First-principles data

Formula & Space group & System & expt. & Functional & Remark & Result \\
\hline
MgScAu$_{2}$ & Fm$\bar{3}$m & (110) surface, 14.0 Å thick film & - & PBEsol & - & calculated band gap 0.0 eV \\
beta-strontium carbodiimide & R$\bar{3}$m & (10$\bar{1}$0) surface, 5.7 Å thick film & - & r2SCAN & - & calculated band gap 1.3 eV \\
RaCa$_{2}$As$_{2}$ & P$\bar{3}$m1 & (10$\bar{1}$1) surface, 11.2 Å thick film & - & r2SCAN & - & surface energy 0.5 J/m2 \\
Au8Al & I4/mmm & - & - & r2SCAN & - & volume 17 Å³/atom \\
Sn$_{3}$GeSi$_{6}$ & Cm & neutral vacant Si site (VSi) (site 5 of 6), 30-atom supercell & - & PBEsol & - & density of states within about 0.4 eV of the Fermi level 0.231 states/eV per atom \\
GaAl3As4 & R3m & - & Ga0.25Al0.75As (alloy, F-43m): band gap 2.0 eV (300 K, indirect, Schottky barrier photoresponse) & r2SCAN+rVV10 & - & calculated widest gap near the Fermi level 1.564 eV; calculated gap between filled and empty levels 1.564 eV \\
Ge7S3Se4 & Cm & neutral S vacancy (site 1 of 3), 42-atom cell, from the pure elements & - & r2SCAN & doubtful: it includes the strain energy of another functional's geometry & defect formation energy 2.1 eV \\
Mo$_{4}$S$_{2}$SeTe$_{5}$ & P3m1 & neutral vacant Mo site (VMo) (site 3 of 4), 36-atom supercell & - & rev-vdW-DF2 & - & calculated gap between filled and empty levels 0.000 eV \\
Zr$_{3}$Fe$_{2}$Au & - & film with its surfaces parallel to the (101) planes, about 9 Å thick, orientation given in the ordered crystal's axes, with ruthenium in place of the outermost iron & - & HSE06 & doubtful & work function 3.7 eV \\
Mg$_{2}$Cd$_{2}$S$_{3}$Te & P3m1 & (11$\bar{2}$0) surface, 6.3 Å thick film & - & vdW-DF2 & - & electron affinity 4.1 eV \\
Ba$_{3}$BiO & R$\bar{3}$m & - & - & optB88-vdW & - & density of states within about 0.4 eV of the Fermi level 0.499 states/eV per atom \\
ZrSe$_{3}$ (zirconium triselenide) & - & Se-site Sb (SbSe) (3-fold site) in a sheet, 16.7% Sb doping & - & LDA & doubtful: the cells may differ in a second way, such as a distortion that only some of them made, so their differences needn't come from the stated change & density of states within about 0.4 eV of the Fermi level 0.317 states/eV per atom \\